Computed values

[DFT (PBEsol)] WNb2Al9 in Fmmm: bulk modulus K = 140 GPa